Ba3Sc4O9 (R-3) | r2SCAN with the gap of HSE06, with independent particles | largest principal static electronic refractive index n(0): 2.04 | WDD single-effective-oscillator energy Eo: 9.2 eV
Zn2TaN3 (Cmc2_1, orthorhombic), gap: G0W0 | r2SCAN with the gap of G0W0 from r2SCAN, with independent particles | largest principal static electronic refractive index n(0): 2.47 | WDD single-effective-oscillator energy Eo: 7.4 eV
Ca2LaTaO6 (Pc, monoclinic) | r2SCAN with the gap of HSE06, with independent particles | largest principal static electronic refractive index n(0): 1.99 | WDD single-effective-oscillator energy Eo: 9.8 eV
wolframite-type MgWO4, gap: G0W0 | r2SCAN with the gap of G0W0 from r2SCAN, with independent particles | largest principal static electronic refractive index n(0): 2.10 | WDD single-effective-oscillator energy Eo: 9.1 eV
BiAl(BO3)2 (C2, monoclinic) | r2SCAN with the gap of HSE06, with independent particles | largest principal static electronic refractive index n(0): 1.78 | WDD single-effective-oscillator energy Eo: 10.0 eV
K2SrTa2O7 (I4/mmm, tetragonal) | r2SCAN with the gap of HSE06, with independent particles | largest principal static electronic refractive index n(0): 1.96 | WDD single-effective-oscillator energy Eo: 9.3 eV
Pb2TiO(AsO4)2 (C2/c, monoclinic), gap: own | r2SCAN with the gap of HSE06, with independent particles | largest principal static electronic refractive index n(0): 2.16 | WDD single-effective-oscillator energy Eo: 7.3 eV
Sb2TeSe2 (R3m, rhombohedral) | r2SCAN+rVV10 with the gap of HSE06, with independent particles | largest principal static electronic refractive index n(0): 5.43 | WDD single-effective-oscillator energy Eo: 1.7 eV